First-principles data

formula	symmetry	system	method	remark	specific surface energy [J m⁻²]
Ta2Mo(11-20) slab	#164	slab thickness = 9.1 Å	LDA	doubtful: it includes the strain energy of another functional's geometry	3.0
Ti4C(10-11) slab	#166	slab thickness = 10.3 Å	PET-OMat-S (machine-learned potential)	-	1.8